Relaxed structures from a DFT study of these cases:
- an O vacancy with added NH near the interface of amorphous Al2O3 on amorphous SiO2
- an O vacancy near the interface of amorphous Al2O3 on amorphous SiO2

They can include metastable forms and reference structures, such as a clean host or a free molecule. Learned potentials proposed many of the starting structures, and made any amorphous part.

A periodic cell (Al52HNO147Si35, charge +3, net moment 1 μB), relaxed in r2SCAN:
236
Lattice="11 0 0 0 11 0 0 0 24.3453" pbc="T T T"
Al 2.425 8.392 0.034
Al 5.362 1.027 0.123
Al 2.513 2.936 0.135
O 2.895 6.367 0.191
Si 7.121 7.426 0.228
O 1.061 1.972 0.366
Si 8.897 5.164 0.404
O 4.218 8.726 0.352
O 4.086 2.191 0.509
Al 6.008 4.83 0.583
O 2.385 10.293 0.581
Al 0.899 0.23 0.738
Al 10.537 2.831 0.829
O 9.456 1.566 1.189
O 7.662 4.362 1.156
O 6.076 6.557 1.181
Al 9.841 7.79 1.198
O 8.088 8.328 1.224
O 9.566 6.061 1.624
Al 3.846 10.034 1.589
O 5.144 0.222 1.732
O 1.876 7.999 1.686
O 2.648 3.738 1.772
Al 2.404 6.322 1.925
O 5.446 4.141 2.093
Al 4.183 2.973 2.176
O 10.921 3.566 2.399
O 0.62 10.89 2.488
Al 8.508 1.284 2.571
O 10.523 8.55 2.564
Al 7.411 9.114 2.798
Al 1.266 9.216 2.836
O 7.5 10.857 2.775
O 1.188 5.553 2.945
Al 5.452 6.795 2.913
Al 7.131 4.126 2.999
Al 10.33 5.181 2.975
O 5.806 8.483 2.957
O 7.097 2.295 3.114
Al 5.932 0.885 3.249
Al 1.533 3.708 3.197
O 3.705 6.446 3.19
O 3.062 9.905 3.156
O 4.42 2.02 3.639
O 8.767 4.422 3.701
Al 0.326 0.897 3.902
O 1.658 2.027 3.901
O 9.602 1.377 3.971
O 6.37 5.632 3.971
O 8.392 8.391 4.055
O 10.177 6.292 4.332
Al 10.2 8.031 4.29
O 2.775 4.098 4.46
O 0.967 8.597 4.486
Al 3.859 10.326 4.651
O 5.547 10.846 4.66
Al 3.07 5.782 4.773
Al 3.162 2.362 4.989
Al 9.147 5.205 5.349
Al 9.409 2.374 5.417
O 10.88 3.309 5.444
O 0.243 10.933 5.452
O 3.005 0.57 5.606
O 3.569 8.834 5.579
Al 6.232 5.97 5.783
Al 7.888 8.258 5.756
O 4.388 5.777 5.914
Al 1.883 8.377 5.92
O 8.4 3.673 6.095
O 8.054 6.427 6.08
O 1.983 6.626 6.065
O 6.128 7.761 6.12
O 7.98 10.073 6.078
Al 6.502 0.053 6.187
O 9.835 8.38 6.161
Al 9.698 10.447 6.422
O 6.526 1.699 6.547
Al 1.594 0.183 6.569
O 3.495 3.001 6.734
O 10.328 5.484 6.744
O 9.48 1.255 6.77
Al 4.753 8.566 6.834
O 6.097 4.62 7.046
Al 7.087 3.174 7.118
Al 10.951 3.905 7.055
Al 4.326 4.563 7.299
O 1.709 9.541 7.321
O 5.62 10.025 7.252
Al 9.748 6.955 7.51
O 1.248 1.469 7.713
Al 1.747 5.99 7.714
O 1.488 4.258 7.776
Al 2.465 2.8 8.248
O 10.129 10.468 8.174
Al 10.496 1.288 8.346
O 0.426 7.054 8.39
O 10.14 3.103 8.456
O 3.372 5.858 8.454
O 8.749 8.108 8.525
O 4.032 8.721 8.479
O 8.704 5.686 8.786
O 7.362 3.241 8.94
Al 2.489 9.403 8.949
O 4.316 3.684 9.023
Al 5.72 9.609 8.984
Al 8.932 9.709 9.206
Al 8.917 4.031 9.278
O 7.331 10.387 9.33
Al 7.732 6.999 9.432
O 5.071 0.105 9.735
O 6.217 7.926 9.656
Al 5.893 3.622 9.859
O 1.996 2.665 9.973
O 2.462 10.832 9.951
Al 3.913 5.274 10.12
Al 0.574 7.133 10.144
O 10.849 1.006 10.192
N 1.393 5.418 10.317
O 1.927 8.241 10.257
O 5.729 5.289 10.414
Al 6.683 0.617 10.536
Al 1.598 1.154 10.811
O 9.542 9.835 10.819
O 8.316 1.224 10.917
H 10.189 5.176 10.888
O 9.701 4.327 10.953
O 5.924 2.401 11.14
O 3.999 6.816 11.105
Al 4.055 10.805 11.132
Si 9.658 0.382 11.211
O 7.772 6.754 11.179
O 10.262 7.185 11.204
Al 5.873 7.008 11.26
Al 1.625 3.787 11.365
Si 2.942 7.959 11.587
O 3.373 4.194 11.669
O 3.729 9.276 11.859
O 5.822 10.917 11.977
O 3.077 0.946 12.068
O 0.934 2.302 12.213
Si 9.001 7.127 12.207
O 7.583 3.96 12.261
Si 6.415 2.939 12.642
Si 9.095 4.321 12.575
O 0.913 4.913 12.568
O 10.161 0.585 12.734
O 1.95 7.36 12.693
O 6.01 7.775 12.828
O 9.23 5.8 13.13
O 8.566 8.32 13.17
Si 3.728 4.064 13.304
Si 10.781 1.946 13.354
O 9.758 3.179 13.418
O 5.324 3.891 13.363
Si 6.083 0.251 13.546
O 6.869 1.69 13.549
Si 1.623 6.003 13.548
Si 3.221 1.116 13.705
O 3.086 2.72 13.948
Si 7.064 8.434 13.854
O 3.059 5.348 14.019
O 4.639 0.546 14.201
O 6.86 10.026 14.191
O 2.106 0.227 14.434
O 0.627 6.403 14.716
O 0.136 1.726 14.893
O 7.073 7.705 15.282
Si 1.069 0.622 15.627
Si 10.969 6.521 16.187
O 0.261 10.36 16.158
O 9.784 5.434 16.408
O 10.337 7.992 16.422
O 1.872 1.31 16.814
Si 6.879 7.841 16.88
O 1.158 6.27 17.233
O 5.405 7.294 17.234
Si 10.689 9.327 17.266
O 7.097 9.417 17.32
O 8.16 1.179 17.6
O 1.74 3.747 17.642
O 7.806 6.725 17.591
Si 8.84 5.503 17.739
O 8.189 4.004 17.924
O 3.207 8.32 17.912
Si 1.904 2.231 18.123
O 9.454 9.973 18.057
Si 7.973 10.584 18.089
Si 1.891 5.242 18.225
O 3.443 5.691 18.252
Si 4.23 7.116 18.292
O 0.714 8.958 18.441
Si 8.011 2.518 18.573
O 3.324 2.008 18.869
O 9.772 6.021 18.967
Si 2.21 8.993 18.984
O 0.761 1.743 19.196
O 6.528 2.281 19.222
O 2.62 10.517 19.228
O 7.31 10.772 19.571
O 1.156 5.246 19.681
O 9.062 2.452 19.837
O 4.731 7.281 19.841
Si 3.344 0.77 19.917
Si 6.337 0.946 20.146
O 4.844 0.376 20.232
Si 10.715 5.738 20.248
O 2.343 8.126 20.347
Si 0.818 1.398 20.79
O 9.798 4.705 21.087
Si 3.68 7.536 21.054
O 2.388 1.193 21.188
Si 9.594 3.139 21.213
O 10.934 0.132 21.274
O 0.001 6.871 21.333
O 0.079 2.587 21.601
O 6.621 1.385 21.654
O 3.384 6.213 21.916
O 4.29 8.657 22.047
O 9.935 9.001 22.1
O 8.572 2.853 22.43
Si 10.093 10.547 22.543
Si 0.032 7.881 22.57
O 8.656 0.24 22.732
Si 7.707 1.54 22.821
O 1.525 8.358 22.926
O 2.48 4.096 23.247
Si 3.44 5.378 23.291
Si 5.069 9.172 23.329
O 5.154 10.745 23.362
O 6.475 8.372 23.478
O 4.963 4.91 23.607
O 7.994 6.23 23.871
O 10.445 7.393 23.997
O 10.824 10.538 23.961
O 6.893 1.769 24.192
O 10.01 4.187 24.207

A periodic cell (Al52HNO147Si35, charge +3, net moment 1 μB), relaxed in r2SCAN:
236
Lattice="11 0 0 0 11 0 0 0 24.3453" pbc="T T T"
Al 2.414 8.391 0.026
Al 5.368 1.01 0.104
Al 2.505 2.907 0.106
O 2.887 6.358 0.184
Si 7.116 7.423 0.242
O 1.045 1.953 0.349
O 4.206 8.723 0.347
Si 8.883 5.153 0.406
O 4.086 2.171 0.48
Al 6.002 4.832 0.585
O 2.371 10.294 0.575
Al 0.875 0.215 0.745
Al 10.524 2.816 0.816
O 9.462 1.538 1.199
O 7.652 4.349 1.162
O 6.066 6.556 1.193
Al 9.843 7.773 1.204
O 8.089 8.314 1.239
O 9.545 6.047 1.63
Al 3.832 10.036 1.579
O 5.149 0.203 1.715
O 2.639 3.712 1.737
O 1.871 7.999 1.68
Al 2.396 6.323 1.916
Al 4.179 2.959 2.14
O 5.436 4.134 2.09
O 10.897 3.548 2.391
O 0.612 10.87 2.498
Al 8.506 1.265 2.579
O 10.524 8.521 2.58
Al 7.421 9.093 2.826
Al 1.265 9.2 2.848
O 7.499 10.836 2.781
O 1.161 5.537 2.893
Al 5.446 6.783 2.928
Al 7.119 4.111 3.006
Al 10.311 5.163 2.974
O 5.817 8.464 2.995
O 7.092 2.279 3.107
Al 5.93 0.867 3.238
Al 1.525 3.7 3.155
O 3.692 6.446 3.191
O 3.071 9.887 3.157
O 4.415 1.998 3.595
O 8.753 4.405 3.72
Al 0.317 0.887 3.909
O 1.651 2.018 3.864
O 9.589 1.354 3.986
O 6.353 5.61 3.985
O 8.403 8.374 4.086
O 10.185 6.264 4.341
Al 10.209 8.005 4.311
O 2.767 4.099 4.403
O 0.978 8.575 4.499
Al 3.876 10.3 4.653
O 5.556 10.855 4.674
Al 3.081 5.765 4.774
Al 3.161 2.35 4.919
Al 9.396 2.338 5.443
Al 9.152 5.187 5.368
O 10.884 3.247 5.456
O 0.247 10.914 5.46
O 3.003 0.556 5.575
O 3.576 8.82 5.601
Al 6.232 5.955 5.804
Al 7.899 8.229 5.793
O 4.385 5.765 5.93
Al 1.89 8.358 5.939
O 8.428 3.658 6.144
O 8.05 6.397 6.085
O 1.99 6.606 6.073
O 7.988 10.045 6.107
Al 6.519 0.049 6.207
O 6.13 7.741 6.165
O 9.855 8.351 6.19
Al 9.714 10.387 6.447
Al 1.612 0.162 6.556
O 6.593 1.69 6.595
O 3.535 3.002 6.604
O 10.363 5.461 6.746
O 9.497 1.211 6.79
Al 4.752 8.557 6.87
Al 10.958 3.87 7.052
O 6.091 4.614 7.084
Al 7.112 3.183 7.187
Al 4.324 4.554 7.309
O 1.709 9.532 7.338
O 5.617 10.02 7.259
Al 9.777 6.891 7.591
O 1.304 1.444 7.727
O 1.523 4.195 7.742
Al 1.753 5.939 7.707
Al 2.601 2.767 8.124
O 10.147 10.432 8.209
Al 10.497 1.233 8.331
O 10.21 3.061 8.498
O 3.341 5.784 8.514
O 0.469 6.956 8.462
O 8.767 8.097 8.542
O 4.014 8.749 8.518
O 8.74 5.663 8.795
O 4.206 3.454 8.931
O 7.343 3.302 8.999
Al 2.466 9.439 8.989
Al 5.723 9.622 8.997
Al 8.935 9.69 9.251
O 7.335 10.39 9.334
Al 8.978 4.015 9.412
Al 7.748 6.977 9.432
H 0.784 2.892 9.514
O 6.221 7.909 9.632
O 5.086 0.181 9.671
Al 5.764 3.635 9.83
O 1.69 2.759 9.905
O 2.465 10.942 9.927
O 10.855 1.008 10.223
Al 0.569 7.085 10.222
Al 3.625 5.408 10.307
O 1.869 8.335 10.333
O 5.484 5.265 10.424
Al 6.691 0.683 10.482
N 1.546 5.584 10.714
Al 1.547 1.131 10.902
O 8.305 1.305 10.877
O 9.484 9.907 10.87
O 9.819 4.096 10.958
O 5.895 2.434 11.129
Al 4.088 10.944 11.083
Si 9.612 0.447 11.229
O 7.724 6.684 11.168
O 3.97 6.935 11.203
Al 5.839 6.994 11.239
O 10.204 7.396 11.152
Al 1.468 3.849 11.404
Si 2.943 8.121 11.626
O 3.267 4.02 11.709
O 3.754 9.431 11.802
O 5.833 10.981 11.923
O 3.045 1.038 12.053
Si 8.995 7.112 12.155
O 0.904 2.391 12.28
O 7.588 4.006 12.266
O 1.074 5.386 12.256
Si 9.156 4.313 12.428
Si 6.431 2.978 12.616
O 10.116 0.674 12.748
O 5.974 7.802 12.79
O 2.096 7.662 12.92
O 9.321 5.79 13.024
O 8.531 8.281 13.144
O 5.304 3.888 13.346
Si 3.711 4.005 13.31
Si 10.718 2.016 13.418
Si 6.092 0.274 13.5
O 6.867 1.716 13.527
O 9.781 3.298 13.495
Si 1.769 6.227 13.566
Si 3.21 1.124 13.716
Si 7.041 8.436 13.814
O 3.078 5.353 13.964
O 4.633 0.533 14.148
O 3.078 2.71 14.05
O 6.862 10.039 14.134
O 2.077 0.222 14.396
O 0.642 6.307 14.664
O 0.114 1.723 14.931
O 7.021 7.717 15.249
Si 1.06 0.6 15.617
O 0.266 10.325 16.132
Si 10.989 6.466 16.151
O 9.807 5.388 16.386
O 10.381 7.948 16.367
O 1.888 1.266 16.801
Si 6.873 7.819 16.849
O 1.195 6.22 17.176
O 5.415 7.25 17.237
Si 10.7 9.28 17.232
O 7.088 9.392 17.303
O 7.827 6.702 17.524
O 8.182 1.143 17.578
O 1.745 3.705 17.639
Si 8.851 5.477 17.708
O 8.204 3.976 17.907
O 3.213 8.279 17.902
O 9.455 9.913 18.015
Si 1.914 2.187 18.113
Si 7.983 10.549 18.064
Si 1.901 5.206 18.205
O 3.454 5.651 18.247
Si 4.237 7.078 18.292
O 0.723 8.917 18.412
Si 8.027 2.485 18.548
O 3.336 1.97 18.855
O 9.774 6.014 18.938
Si 2.215 8.959 18.968
O 0.773 1.692 19.183
O 6.541 2.245 19.191
O 2.627 10.482 19.212
O 7.331 10.742 19.552
O 1.152 5.241 19.652
O 9.075 2.414 19.813
O 4.731 7.25 19.841
Si 3.357 0.732 19.902
Si 6.351 0.913 20.12
O 4.86 0.335 20.206
Si 10.71 5.722 20.225
O 2.342 8.102 20.338
Si 0.831 1.362 20.782
O 9.796 4.676 21.047
Si 3.677 7.513 21.049
O 2.404 1.159 21.175
Si 9.606 3.109 21.185
O 10.953 0.1 21.285
O 10.992 6.84 21.33
O 6.629 1.361 21.627
O 0.094 2.566 21.573
O 3.374 6.193 21.911
O 4.291 8.631 22.044
O 9.928 8.972 22.099
O 8.588 2.823 22.405
Si 10.093 10.516 22.541
Si 0.022 7.85 22.569
O 8.658 0.215 22.715
Si 7.713 1.517 22.796
O 1.513 8.342 22.919
O 2.475 4.08 23.231
Si 3.431 5.364 23.289
Si 5.063 9.16 23.325
O 5.144 10.733 23.34
O 6.473 8.37 23.492
O 4.955 4.903 23.611
O 7.974 6.218 23.878
O 10.44 7.365 24
O 10.804 10.505 23.973
O 6.9 1.748 24.168
O 9.99 4.173 24.202

A periodic cell (Al52HNO147Si35, charge +4), relaxed in r2SCAN:
236
Lattice="11 0 0 0 11 0 0 0 24.3453" pbc="T T T"
Al 2.401 8.377 0.012
Al 5.36 1.02 0.103
Al 2.475 2.897 0.098
O 2.867 6.351 0.171
Si 7.103 7.39 0.24
O 4.191 8.731 0.344
O 1.018 1.948 0.378
Si 8.88 5.134 0.446
O 4.043 2.143 0.483
Al 5.986 4.783 0.574
O 2.341 10.292 0.557
Al 0.848 0.207 0.74
Al 10.506 2.803 0.871
O 9.438 1.524 1.234
O 7.639 4.336 1.182
O 6.042 6.518 1.171
Al 9.826 7.737 1.197
O 8.076 8.287 1.236
Al 3.797 10.051 1.555
O 5.137 0.19 1.702
O 2.598 3.695 1.738
O 9.543 6.025 1.679
O 1.829 7.974 1.653
Al 2.358 6.301 1.903
O 5.407 4.079 2.065
Al 4.135 2.93 2.151
O 10.868 3.552 2.439
O 0.574 10.833 2.489
Al 8.484 1.255 2.618
O 10.496 8.474 2.582
Al 7.419 9.06 2.816
Al 1.23 9.161 2.828
O 7.5 10.807 2.817
Al 5.405 6.744 2.894
Al 7.088 4.082 3.008
O 1.171 5.538 2.979
O 5.832 8.405 3.007
O 7.054 2.253 3.101
Al 10.277 5.145 3.055
O 3.02 9.857 3.122
Al 5.894 0.846 3.229
Al 1.5 3.68 3.162
O 3.654 6.431 3.172
O 4.348 1.95 3.604
O 8.705 4.406 3.759
Al 0.273 0.817 3.908
O 1.548 2.009 3.936
O 6.262 5.547 3.95
O 9.583 1.37 4.025
O 8.402 8.309 4.077
Al 10.191 7.933 4.294
O 2.77 4.043 4.39
O 10.206 6.196 4.486
O 0.939 8.526 4.481
Al 3.811 10.26 4.616
O 5.497 10.74 4.579
Al 2.974 5.734 4.723
Al 3.082 2.308 4.947
Al 9.103 5.12 5.45
Al 9.429 2.288 5.523
O 0.199 10.836 5.456
O 2.962 0.509 5.569
O 3.505 8.77 5.558
O 10.806 3.358 5.668
Al 6.127 5.867 5.747
Al 7.768 8.11 5.723
O 4.28 5.713 5.904
Al 1.837 8.314 5.921
O 7.905 6.314 5.994
O 1.877 6.56 6.104
O 7.929 9.907 6.096
Al 6.489 10.946 6.06
O 8.399 3.578 6.177
O 6.029 7.668 6.155
O 9.855 8.328 6.225
O 6.561 1.609 6.262
Al 1.565 0.127 6.541
Al 9.649 10.297 6.467
O 3.303 2.974 6.681
O 9.476 1.083 6.818
Al 4.683 8.53 6.816
Al 7.027 3.021 7.039
O 5.996 4.45 6.979
O 10.045 5.479 7.077
O 5.517 10.032 7.148
Al 4.222 4.47 7.229
Al 10.71 3.883 7.319
O 1.663 9.485 7.329
Al 9.877 7.134 7.569
O 1.216 1.338 7.759
Al 1.704 5.933 7.758
O 1.309 4.239 7.959
Al 2.369 2.773 8.255
O 10.017 10.227 8.263
Al 10.48 1.077 8.377
O 3.297 5.856 8.497
O 0.456 7.011 8.547
O 4.013 8.736 8.469
O 10.018 2.841 8.611
O 8.596 7.725 8.702
O 7.186 2.834 8.838
O 4.145 3.579 8.908
Al 2.478 9.405 8.932
Al 5.682 9.731 8.875
O 7.314 10.496 9.136
Al 8.739 9.478 9.272
O 8.439 5.119 9.454
O 5.083 0.279 9.601
Al 5.766 3.562 9.573
H 9.323 5.488 9.556
Al 7.27 6.598 9.613
O 6.184 8.166 9.731
Al 8.758 3.253 9.799
O 5.843 5.328 9.799
O 1.833 2.623 9.982
O 2.528 10.817 9.964
Al 4.015 5.379 10.08
Al 6.722 0.813 10.272
O 10.922 0.778 10.261
Al 0.548 7.181 10.304
O 1.97 8.256 10.308
O 8.449 1.504 10.599
Al 1.643 1.101 10.872
O 9.132 9.939 10.917
O 5.891 2.525 11.018
O 10.107 3.863 11.049
N 1.207 5.542 10.972
Al 4.162 10.904 11.03
Al 0.958 3.676 11.099
O 10.113 7.469 11.142
Si 9.594 0.429 11.187
O 4.191 6.843 11.181
O 7.503 6.957 11.361
O 3.448 4.314 11.462
Al 5.785 7.881 11.464
Si 3.084 7.996 11.515
O 4.127 9.212 11.529
O 6.027 0.053 11.823
O 7.801 3.907 11.885
O 3.109 0.883 12.057
Si 8.909 7.205 12.189
O 0.9 2.289 12.304
Si 6.485 3.132 12.438
Si 9.287 4.284 12.437
O 1.011 5.309 12.354
O 9.901 0.742 12.733
O 2.176 7.631 12.798
O 9.306 5.797 12.908
Si 3.833 4.173 13.04
O 5.464 4.186 13.104
O 6.021 8.289 13.102
O 8.664 8.324 13.299
Si 6.274 0.424 13.41
O 6.924 1.925 13.397
Si 10.7 1.974 13.428
O 9.811 3.316 13.583
Si 1.794 6.257 13.579
Si 3.37 1.191 13.668
O 3.341 2.805 13.765
O 3.113 5.387 13.872
Si 7.252 8.738 14.023
O 4.798 0.561 14.054
O 7.21 10.373 14.164
O 2.27 0.369 14.479
O 0.688 6.436 14.681
O 0.115 1.623 14.915
O 7.21 8.008 15.432
Si 1.171 0.638 15.65
O 0.462 10.304 16.142
Si 0.006 6.551 16.181
O 9.797 5.495 16.381
O 10.398 8.026 16.41
O 1.894 1.37 16.85
Si 6.929 7.954 17.014
O 1.213 6.265 17.186
O 5.454 7.351 17.259
Si 10.765 9.358 17.257
O 7.091 9.501 17.535
O 8.187 1.258 17.63
O 7.861 6.799 17.649
O 1.73 3.763 17.699
Si 8.878 5.556 17.742
O 8.21 4.068 17.923
O 3.21 8.305 17.918
O 9.52 10.074 17.968
Si 1.91 2.251 18.186
Si 1.936 5.268 18.224
O 3.497 5.69 18.203
Si 8.045 10.679 18.166
Si 4.262 7.123 18.295
O 0.728 8.968 18.477
Si 8.034 2.595 18.597
O 3.332 2.035 18.927
O 9.847 6.021 18.953
Si 2.234 9 18.999
O 0.771 1.724 19.239
O 6.547 2.354 19.242
O 2.68 10.518 19.212
O 1.236 5.34 19.69
O 7.45 10.905 19.675
O 4.742 7.266 19.849
Si 3.377 0.768 19.941
O 9.084 2.523 19.856
O 4.898 0.392 20.214
Si 6.371 1.022 20.178
Si 10.774 5.772 20.252
O 2.362 8.136 20.361
Si 0.825 1.351 20.831
O 9.898 4.722 21.104
Si 3.691 7.523 21.06
O 2.404 1.14 21.215
Si 9.643 3.165 21.244
O 10.947 0.071 21.282
O 0.001 6.929 21.319
O 0.089 2.541 21.646
O 6.583 1.508 21.685
O 3.369 6.203 21.915
O 4.289 8.645 22.054
O 9.835 8.982 22.164
O 8.576 2.913 22.438
Si 10.044 10.536 22.532
Si 10.976 7.893 22.59
O 8.636 0.299 22.695
Si 7.702 1.605 22.835
O 1.465 8.426 22.921
O 2.457 4.074 23.225
Si 3.421 5.353 23.281
Si 5.073 9.159 23.334
O 5.193 10.73 23.341
O 6.464 8.338 23.491
O 4.941 4.879 23.597
O 7.995 6.2 23.898
O 10.468 7.326 24.018
O 10.746 10.533 23.975
O 6.883 1.802 24.208
O 9.991 4.156 24.242

A periodic cell (Al52HNO147Si35, charge +4), relaxed in r2SCAN:
236
Lattice="11 0 0 0 11 0 0 0 24.3453" pbc="T T T"
Al 2.41 8.394 0.025
Al 5.361 1.012 0.103
Al 2.495 2.903 0.102
O 2.874 6.364 0.181
Si 7.11 7.428 0.238
O 1.033 1.95 0.341
O 4.202 8.731 0.341
Si 8.867 5.154 0.401
O 4.078 2.172 0.473
Al 5.984 4.837 0.58
O 2.365 10.295 0.571
Al 0.869 0.212 0.744
Al 10.517 2.814 0.807
O 9.456 1.536 1.199
O 7.634 4.351 1.154
O 6.058 6.559 1.186
Al 9.837 7.773 1.207
O 8.085 8.317 1.238
O 9.53 6.046 1.626
Al 3.826 10.037 1.581
O 5.143 0.206 1.712
O 2.619 3.696 1.74
O 1.873 8.005 1.681
Al 2.389 6.329 1.915
Al 4.167 2.954 2.137
O 5.418 4.135 2.083
O 10.881 3.546 2.387
O 0.608 10.869 2.497
Al 8.498 1.262 2.582
O 10.524 8.518 2.583
Al 7.415 9.092 2.827
O 7.492 10.836 2.78
O 1.141 5.532 2.874
Al 5.435 6.787 2.924
Al 1.265 9.198 2.853
Al 7.096 4.112 2.997
Al 10.302 5.165 2.961
O 5.81 8.466 2.991
O 7.087 2.283 3.104
Al 5.923 0.867 3.238
Al 1.512 3.696 3.16
O 3.681 6.441 3.193
O 3.066 9.89 3.159
O 4.404 1.998 3.593
O 8.739 4.426 3.711
Al 0.307 0.871 3.915
O 1.627 2.02 3.884
O 9.583 1.353 3.987
O 6.344 5.607 3.977
O 8.4 8.369 4.085
O 10.178 6.26 4.336
Al 10.207 8.011 4.316
O 2.75 4.1 4.405
O 0.977 8.568 4.502
Al 3.874 10.298 4.656
O 5.554 10.856 4.674
Al 3.085 5.762 4.785
Al 3.159 2.349 4.926
O 10.864 3.263 5.444
Al 9.145 5.182 5.374
Al 9.387 2.32 5.453
O 0.244 10.905 5.463
O 2.999 0.555 5.573
O 3.578 8.818 5.603
Al 6.229 5.954 5.805
Al 7.896 8.222 5.796
O 4.388 5.757 5.933
Al 1.892 8.357 5.945
O 8.428 3.65 6.135
O 8.04 6.389 6.069
O 1.993 6.603 6.077
O 7.993 10.04 6.102
Al 6.524 0.044 6.203
O 6.128 7.74 6.164
O 9.856 8.342 6.191
Al 9.716 10.375 6.459
Al 1.612 0.159 6.561
O 6.619 1.688 6.577
O 3.539 2.999 6.602
O 10.355 5.458 6.74
O 9.507 1.203 6.797
Al 4.754 8.56 6.874
Al 10.963 3.869 7.056
O 6.098 4.61 7.079
Al 7.116 3.182 7.194
Al 4.334 4.546 7.317
O 1.711 9.531 7.341
O 5.624 10.022 7.26
Al 9.794 6.893 7.605
O 1.304 1.448 7.723
O 1.53 4.195 7.734
Al 1.772 5.938 7.716
Al 2.609 2.764 8.129
O 10.154 10.427 8.217
Al 10.505 1.229 8.344
O 10.211 3.061 8.495
O 3.354 5.776 8.522
O 0.48 6.949 8.464
O 8.777 8.096 8.545
O 4.019 8.752 8.519
O 8.752 5.662 8.794
O 4.22 3.441 8.925
O 7.348 3.303 9
Al 2.474 9.444 8.993
Al 5.733 9.623 9
Al 8.943 9.687 9.264
O 7.346 10.389 9.336
Al 8.983 4.013 9.42
Al 7.755 6.976 9.432
H 0.792 2.893 9.518
O 6.229 7.908 9.629
O 5.099 0.184 9.672
Al 5.768 3.633 9.837
O 1.7 2.763 9.905
O 2.475 10.95 9.924
O 10.866 1.009 10.227
Al 0.578 7.089 10.227
Al 3.631 5.413 10.319
O 1.875 8.339 10.335
O 5.488 5.266 10.425
Al 6.703 0.685 10.485
N 1.555 5.589 10.719
Al 1.56 1.134 10.906
O 8.317 1.311 10.872
O 9.49 9.911 10.882
O 9.832 4.098 10.961
O 5.904 2.435 11.135
O 10.206 7.401 11.147
Al 4.101 10.949 11.085
Si 9.621 0.453 11.236
O 7.73 6.687 11.169
O 3.978 6.942 11.207
Al 5.845 6.995 11.236
Al 1.475 3.852 11.407
Si 2.95 8.128 11.63
O 3.276 4.025 11.71
O 3.761 9.438 11.804
O 5.847 10.982 11.926
O 3.059 1.045 12.052
Si 9.002 7.115 12.155
O 0.915 2.394 12.282
O 7.601 4.009 12.264
O 1.083 5.391 12.257
Si 9.168 4.317 12.431
Si 6.442 2.982 12.62
O 10.122 0.683 12.755
O 5.984 7.81 12.786
O 2.103 7.667 12.923
O 9.331 5.795 13.025
O 8.539 8.281 13.15
O 5.315 3.894 13.347
Si 3.721 4.009 13.312
Si 10.729 2.024 13.421
Si 6.103 0.28 13.502
O 6.879 1.721 13.53
O 9.795 3.308 13.501
Si 1.78 6.231 13.566
Si 3.223 1.129 13.714
Si 7.048 8.446 13.81
O 3.087 5.357 13.967
O 3.089 2.713 14.053
O 6.873 10.046 14.141
O 4.644 0.537 14.15
O 2.088 0.223 14.389
O 0.65 6.309 14.664
O 0.129 1.732 14.935
O 7.014 7.724 15.249
Si 1.073 0.602 15.606
Si 10.995 6.466 16.145
O 0.269 10.328 16.118
O 9.806 5.396 16.388
O 10.387 7.948 16.372
O 1.902 1.25 16.802
Si 6.869 7.826 16.845
O 1.194 6.215 17.18
O 5.41 7.261 17.248
Si 10.703 9.29 17.217
O 7.084 9.394 17.309
O 7.818 6.704 17.524
O 8.173 1.15 17.575
O 1.724 3.691 17.643
Si 8.851 5.482 17.707
O 8.202 3.985 17.908
O 3.184 8.235 17.898
O 9.449 9.918 17.997
Si 1.911 2.173 18.11
Si 7.98 10.556 18.061
Si 1.894 5.192 18.201
O 3.455 5.624 18.244
Si 4.23 7.051 18.297
O 0.719 8.945 18.412
Si 8.028 2.493 18.542
O 3.33 1.975 18.866
O 9.764 6.021 18.944
Si 2.211 8.958 18.964
O 0.77 1.66 19.176
O 6.544 2.252 19.193
O 2.674 10.468 19.181
O 1.15 5.243 19.649
O 7.333 10.747 19.552
O 9.075 2.416 19.807
O 4.714 7.242 19.843
Si 3.361 0.729 19.901
Si 6.354 0.917 20.121
O 4.864 0.344 20.218
Si 10.71 5.724 20.227
O 2.332 8.11 20.341
Si 0.822 1.343 20.777
O 9.79 4.675 21.04
Si 3.667 7.515 21.055
O 2.393 1.12 21.171
Si 9.615 3.106 21.178
O 10.931 0.094 21.282
O 10.998 6.828 21.343
O 6.635 1.383 21.623
O 0.104 2.565 21.559
O 3.349 6.198 21.913
O 4.283 8.636 22.042
O 9.908 8.957 22.105
O 8.599 2.812 22.4
Si 10.075 10.5 22.535
Si 0.008 7.848 22.574
O 8.64 0.201 22.72
Si 7.713 1.514 22.804
O 1.499 8.369 22.914
O 2.457 4.083 23.234
Si 3.415 5.366 23.288
Si 5.062 9.166 23.321
O 5.151 10.74 23.329
O 6.469 8.374 23.487
O 4.939 4.906 23.604
O 7.974 6.228 23.872
O 10.465 7.356 24.017
O 10.788 10.506 23.971
O 6.896 1.753 24.168
O 9.971 4.169 24.195
